Simulation summary

monoclinic As3 P2 Sb1 Sc6 (C2/m, no. 12) by r²SCAN-L (remark: doubtful: it includes the strain energy of another functional's geometry) → formation energy -1.44 eV per atom
hexagonal Sb3 Y5 (P63/mcm, no. 193), In_Sb center, 1 in 12 by HSE03 → density of states within about 0.4 eV of the Fermi energy 0.668 states/eV per atom
monoclinic O8 Pt1 S2 (C2/m, no. 12), vanadium atom occupying a Pt lattice site, 1 in 4 by rVV10 → net spin magnetisation per cell 1 μB, largest atomic spin magnetic moment 0.879 μB
Ti2WRu (P4/mmm), (110) surface, 4.3 Å film by r2SCAN → specific surface energy 2.57 J m⁻²
hexagonal Co3 Si1 (P63/mmc, no. 194), Nb_Co center, 1 in 18 by PET-OMat-S (machine-learned potential) → energy of substitution 0.17 eV
triclinic As1 Cs1 Ni1 (P-1, no. 2) by MS-PBEl → density of states within about 0.4 eV of the Fermi energy 0.567 states/eV per atom
tetragonal Ba2 O9 V5 (P4/mmm, no. 123) by SG4 → density of states within about 0.4 eV of the Fermi energy 0.395 states/eV per atom
Al1 Sn4, (001) surface slab, about 13 Å thick, with Ge for the outermost Sn by PBEsol → density of states within about 0.2 eV of the Fermi energy 0.528 states/eV per atom
orthorhombic Ag2 Nb3 Se6 Te1 (Amm2, no. 38) by r2SCAN → V/N 22.4 Å^3/atom
L1₂-ordered Pt3Ag by optB88-vdW → density of states within about 0.4 eV of the Fermi energy 0.878 states/eV per atom
tetragonal Cl5 F1 Tl2 V1 (I4mm, no. 107) by r2SCAN → electron effective mass 2.62 m_e
orthorhombic Co3 Ni5 (Pmm2, no. 25), neutral V_Co center (site 1 of 3), 32-atom cell by r²SCAN+rVV10 (remark: doubtful) → net spin magnetisation per cell 35.35 μB